At the DFT (LDA) level, Fe3CoS2Se2 in Pm, No. 6 (-3% axial strain in the [100] direction) shows a density of states within about 0.2 eV of the Fermi energy of 0.780 states/eV per atom.